With ωB97X-D3(BJ), we obtain for gaseous Hf(N(SiH3)2)(MeCp)2(CH3) a net dipole moment of 2.67 D.

Calculations on gaseous Ti((CH3)3CNH)Br3 with ωB97X-D3(BJ) yield a net dipole moment of 4.27 D.

With scalar-relativistic r²SCAN, we obtain for the Na–Ni pair (neutral atoms, isolated) (lowest electronic state found, positive if the Ni end is positive) a μ at 1.6 Å separation of -3.77 D, a μ at 1.8 Å separation of -4.00 D, a μ at 2 Å separation of -4.30 D and a μ at 2.2 Å separation of -4.66 D.

Calculations on the K–Rb pair (neutral atoms, isolated) (lowest electronic state found, positive if the Rb end is positive) with scalar-relativistic r²SCAN yield a μ at 3.25 Å separation of 0.63 D and a μ at 3.5 Å separation of 0.65 D.

Calculations on gaseous Cu2(C15H28N3)2 (C15H28N3 has SMILES CN(C)C(=NC1CCCCC1)[N-]C1CCCCC1) (from the crystal with space group P-1, 2 formula units per primitive cell) with rev-vdW-DF2 yield a permanent electric dipole moment (μ) of 0.00 D, a mean Cu–N bond distance of 1.871 Å and a mean bridged Cu-Cu distance of 2.422 Å.

With ωB97X-D3(BJ), we obtain for gaseous Ga(C2H5)2(CH3) a net dipole moment of 0.09 D.

With PBE0-D3(BJ), we obtain for gaseous As(OH) a permanent electric dipole moment of 1.33 D, an E(HOMO) of -6.06 eV, a calculated HOMO-LUMO energy gap of 3.55 eV, an E_ZPVE of 32.6 kJ mol⁻¹, a S⦵(298 K) of 255 J/(mol K) and a harmonic IR peak position of the most intense band of 690 cm-1.

Calculations on the Ni–Ru pair (neutral atoms, isolated) (lowest electronic state found, positive if the Ru end is positive) with scalar-relativistic r²SCAN yield a μ at 0.3 Å separation of -1.09 D, a μ at 0.35 Å separation of 1.53 D, a μ at 0.4 Å separation of 2.11 D, a μ at 0.45 Å separation of 2.27 D, a μ at 0.5 Å separation of 3.54 D and a μ at 0.6 Å separation of 2.36 D.

Calculations on an isolated pair of neutral Be and Ga atoms (lowest electronic state found, positive if the Ga end is positive) with scalar-relativistic r²SCAN yield a μ at 1.4 Å separation of 0.08 D, a μ at 1.5 Å separation of -0.09 D, a μ at 1.6 Å separation of -0.21 D, a μ at 1.8 Å separation of -0.32 D, a μ at 2 Å separation of -0.29 D and a μ at 2.2 Å separation of -0.19 D.

Calculations on gaseous Se(NH2)(NEtMe) (name: amido(ethylmethylamido)selenium) with ωB97M-V without VV10//ωB97X-D3(BJ) yield a net dipole moment of 1.25 D.

Calculations on gaseous PH2(tBu) with PBE0-D3(BJ) yield a permanent electric dipole moment of 1.31 D, an E(HOMO) of -7.04 eV, a calculated HOMO-LUMO energy gap of 6.76 eV, an E_ZPVE of 365.6 kJ mol⁻¹, a S⦵(298 K) of 341 J/(mol K) and a harmonic IR peak position of the most intense band of 3105 cm-1.

With ωB97M-V without VV10//ωB97X-D3(BJ), we obtain for gaseous TeCl(OEt) (name: chloro(ethoxo)tellurium) a net dipole moment of 1.97 D.

With scalar-relativistic r²SCAN, we obtain for the Ga–Lu pair (neutral atoms, isolated) (lowest electronic state found, positive if the Lu end is positive) a μ at 0.35 Å separation of -0.24 D, a μ at 0.4 Å separation of 2.88 D, a μ at 0.45 Å separation of 2.25 D, a μ at 0.5 Å separation of 1.59 D, a μ at 0.6 Å separation of 2.85 D and a μ at 0.7 Å separation of 4.47 D.

Calculations on gaseous AlCl2(NHtBu) with PBE0-D3(BJ) yield a permanent electric dipole moment of 2.78 D, an E(HOMO) of -7.29 eV, a calculated HOMO-LUMO energy gap of 6.41 eV, an E_ZPVE of 372.9 kJ mol⁻¹, a S⦵(298 K) of 431 J/(mol K) and a harmonic IR peak position of the most intense band of 597 cm-1.

Calculations on gaseous Mo(PMe3)2 (name: bis(trimethylphosphine)molybdenum) with ωB97M-V without VV10//ωB97X-D3(BJ) yield a net dipole moment of 0.01 D.

With ωB97M-V without VV10//ωB97X-D3(BJ), we obtain for gaseous α-terpinene (name: 1-isopropyl-4-methyl-1,3-cyclohexadiene) a net dipole moment of 0.65 D and a mean static electronic polarisability of 18.4 Å^3.

Calculations on gaseous In(allyl)3 (name: tris(allyl)indium) with ωB97M-V without VV10//ωB97X-D3(BJ) yield a net dipole moment of 1.61 D.

With scalar-relativistic r²SCAN, we obtain for the Mn–Tc pair (neutral atoms, isolated) (lowest electronic state found, positive if the Tc end is positive) a μ at 0.25 Å separation of -0.73 D, a μ at 0.3 Å separation of 3.25 D, a μ at 0.35 Å separation of 1.82 D, a μ at 0.4 Å separation of 0.40 D, a μ at 0.45 Å separation of -0.74 D and a μ at 0.5 Å separation of 0.30 D.

Calculations on gaseous WO2Cl with PBE0-D3(BJ) yield a molecular dipole of 2.36 D, a HOMO energy (E_HOMO) of -7.91 eV, a calculated HOMO–LUMO energy gap of 4.00 eV, a zero-point energy, E_ZPE of 18.5 kJ mol⁻¹ and a standard absolute entropy, 298 K of 328 J/(mol K).

Calculations on the As–Tl pair (neutral atoms, isolated) (lowest electronic state found, positive if the Tl end is positive) with scalar-relativistic r²SCAN yield a μ at 2.4 Å separation of 2.40 D.

With PBE0-D3(BJ), we obtain for gaseous CH2CHOH a molecular dipole of 0.95 D, a HOMO energy (E_HOMO) of -6.88 eV, a calculated HOMO–LUMO energy gap of 6.71 eV, a zero-point energy, E_ZPE of 149.3 kJ mol⁻¹ and a standard absolute entropy, 298 K of 255 J/(mol K).

With scalar-relativistic r²SCAN, we obtain for the Sc–Zn pair (neutral atoms, isolated) (lowest electronic state found, positive if the Zn end is positive) a μ at 1.1 Å separation of -6.04 D, a μ at 1.2 Å separation of -6.05 D, a μ at 1.3 Å separation of -4.98 D, a μ at 1.4 Å separation of -3.64 D, a μ at 1.5 Å separation of -2.50 D and a μ at 1.6 Å separation of -1.41 D.

Calculations on gaseous CH3CH(CH3)OH with PBE0-D3(BJ) yield a molecular dipole of 1.60 D, a HOMO energy (E_HOMO) of -7.81 eV, a calculated HOMO–LUMO energy gap of 7.58 eV, a zero-point energy, E_ZPE of 283.9 kJ mol⁻¹ and a standard absolute entropy, 298 K of 304 J/(mol K).

With scalar-relativistic r²SCAN, we obtain for the Cr–Ge pair (neutral atoms, isolated) (lowest electronic state found, positive if the Ge end is positive) a μ at 0.6 Å separation of -4.93 D, a μ at 0.7 Å separation of -5.45 D, a μ at 0.8 Å separation of -5.35 D, a μ at 0.9 Å separation of -4.58 D, a μ at 1 Å separation of -3.79 D and a μ at 1.1 Å separation of -1.10 D.

With ωB97M-V without VV10//ωB97X-D3(BJ), we obtain for gaseous SiF4(py) (name: tetrafluoro(pyridine)silicon) a net dipole moment of 7.82 D.

With PBE0-D3(BJ), we obtain for gaseous Mn(dmp)2 (dmp: 3-dimethylaminopropyl) a permanent electric dipole moment of 3.27 D, an E(HOMO) of -4.75 eV, a calculated HOMO-LUMO energy gap of 4.41 eV, an E_ZPVE of 875.3 kJ mol⁻¹, a S⦵(298 K) of 550 J/(mol K) and a harmonic IR peak position of the most intense band of 2997 cm-1.

With ωB97M-V without VV10//ωB97X-D3(BJ), we obtain for gaseous TiEt (name: ethyltitanium) a net dipole moment of 1.82 D.

Calculations on an isolated pair of neutral Al and Fe atoms (lowest electronic state found, positive if the Fe end is positive) with scalar-relativistic r²SCAN yield a μ at 1.6 Å separation of 0.25 D, a μ at 1.8 Å separation of 0.72 D, a μ at 2 Å separation of 1.14 D and a μ at 2.2 Å separation of 1.05 D.

With ωB97X-D3(BJ), we obtain for gaseous Cu(acac)2 (acac: acetylacetonate) a net dipole moment of 0.00 D.

Calculations on gaseous Mn(CO)5H (from the crystal with space group C2/c, 4 formula units per primitive cell) with rev-vdW-DF2 yield a permanent electric dipole moment (μ) of 0.15 D, a lowest harmonic wavenumber of 28 cm-1 and a mean Mn–C bond distance of 1.834 Å.

Calculations on gaseous PH2(SMe) (name: (methanethiolato)phosphine) with ωB97M-V without VV10//ωB97X-D3(BJ) yield a net dipole moment of 1.93 D.

Calculations on gaseous SiH3(NHtBu) with PBE0-D3(BJ) yield a permanent electric dipole moment of 1.35 D, an E(HOMO) of -6.73 eV, a calculated HOMO-LUMO energy gap of 6.46 eV, an E_ZPVE of 428.8 kJ mol⁻¹, a S⦵(298 K) of 378 J/(mol K) and a harmonic IR peak position of the most intense band of 952 cm-1.